Simulation summary

* SrMnSbF (P4/nmm): r²SCAN magnetic moment 0.00 Bohr magnetons per atom
* EuBN (Cmcm): r²SCAN magnetic moment 0.00 Bohr magnetons per atom
* Sc-Rh-Al compound ScRhAl5 (P4/mmm): MS2 magnetic moment 0.00 Bohr magnetons per atom
* zirconium vanadium oxide ZrVO4 (P2/c): HSE06 magnetic moment 0.00 Bohr magnetons per atom
* copper indium selenide CuIn3Se5 (P1): HSE06 magnetic moment 0.00 Bohr magnetons per atom
* TiRh8 (I4/mmm): r²SCAN magnetic moment 0.00 Bohr magnetons per atom
* molybdenum cobalt germanide MoCoGe (Pnma): r²SCAN magnetic moment 0.34 Bohr magnetons per atom
* Cr-Mn-Ga compound Cr3MnGa2 (P4/mmm): r²SCAN magnetic moment 1.17 Bohr magnetons per atom
* LiMg6Ga (Amm2): r²SCAN magnetic moment 0.00 Bohr magnetons per atom
* Mg2CdTe3 (Cc): HSE06+D3 magnetic moment 0.00 Bohr magnetons per atom
* Nd2As4O9 (P-1): r²SCAN (remark: 4f moments left out) magnetic moment 0.00 Bohr magnetons per atom
* BaSr(O2)2 (C2/m): r2SCAN0 magnetic moment 0.00 Bohr magnetons per atom